{"formula": "NTa", "sg": "P-6m2, no. 187", "case": "structure type WC, tensile axis ∥ [2-1-13], other σij = 0", "xc": "r²SCAN", "length of the most stretched Ta–N bond at 12.5% tensile strain [angstrom]": 2.471}